DFT results

GeSi7 in P-43m, -1.5% biaxial strain in the (001) plane by HSE06@PBE → computed band gap 0.8 eV
Li2GeS3 in Cc, +2.25% shear strain between [001] and [010] by HSE06@PBE → computed band gap 3.4 eV
SrC₂-II in C2/c by GW (G0W0 from PBE) → computed band gap 4.2 eV
Ba₃Si₄ in P4₂/mnm by r2SCAN (remark: doubtful: the gap is so narrow that the bands may be crossed or inverted) → computed band gap 0.1 eV
HfCl₄ in P2/c by r2SCAN → computed band gap 4.2 eV
wurtzite BeSe, ε_biax = -3% in the (0001) plane by HSE06@PBE → computed band gap 3.6 eV; vs experiment: unstrained BeSe (F-43m): band gap 4.2 eV
ZrBeSi in P6₃/mmc by HSEsol → computed band gap 0.0 eV
Sn₂Ge₃SiN₈ in Pm, (001) plane strained biaxially by +2%, remaining dimensions unchanged by PBE → computed band gap 0.9 eV
SnBi₂Te₄, two-dimensional crystal by r2SCAN → computed band gap 1.0 eV
HfTi3O8 in C222, -3% biaxial strain in the (001) plane by HSE06 → computed band gap 3.6 eV
NaCl-type CsF by WC → computed band gap 5.4 eV; vs experiment: band gap 9.9 eV (rocksalt)
LaInV₂O₈ in I-4m2, lattice parameters set to LaYV₂O₈ values by r2SCAN → computed band gap 2.7 eV